r²SCAN gives a neutral Ge vacancy in CrCo2Ge [Fm-3m] (32-atom cell, from the pure elements) a formation energy of 4.20 eV.
r²SCAN+D3(BJ)-ATM gives a neutral Rb interstitial in Rb2NaInF6 [Fm-3m] (30-atom cell, from the pure elements) (remark: doubtful: it includes the strain energy of another functional's geometry) a formation energy of 3.66 eV.